Computed values

* Ba4BiScTi4O15 (space group Cmmm): r2SCAN shifted to the HSE06 gap+SOC direct optical absorption onset E_onset at 1 μm⁻¹ 3.38 eV, theoretical optical absorption onset relative to E_g 0.39 eV, direct optical absorption onset E_onset at 10 μm⁻¹ 3.65 eV, direct absorption coefficient at 589 nm 0.00 per μm, ideal PCE at 0.5 μm absorber thickness (direct transitions only) 1.5 %
* Li6 O12 V5 (space group P1): r2SCAN+U magnetization 0.40 T
* Ca9 N2 Sn3 (space group P-3m1): DFT (r2SCAN) mean atoms-in-molecules (AIM) basin volume for Ca 15.7 Å³, mean atoms-in-molecules (AIM) basin volume for Sn 57.0 Å³, mean atoms-in-molecules (AIM) basin volume for N 19.2 Å³
* Ba2 Hf3 O8 (space group C2/m): DFT (r2SCAN) C46 -1.7 GPa
* Cs4 Se8 U1 Y3 (space group R-3m): r2SCAN+rVV10 4p-projected electron count per Se site in the occupied bands 4.9, occupied Se 4p band center relative to the valence band maximum -3.44 eV
* La3 Mg4 Ni4 (space group Immm): DFT (r2SCAN) formation energy -0.17 eV per atom
* YMg2Pt3 (space group P4/mmm): DFT (r2SCAN) density of states at the Fermi level with spin-orbit coupling 0.28 per eV per atom, binding energy per atom relative to free atoms (SOC included) 4.77 eV per atom
* Ag2 Au1 Y3 (space group P4/mmm): DFT (r2SCAN) interband ε_2 at 0.5 eV 56, interband ε_2 at 0.75 eV 53, interband ε_2 at 1 eV 24, interband ε_2 at 1.25 eV 10, interband ε_2 at 1.5 eV 6.4, interband ε_2 at 2 eV 5.6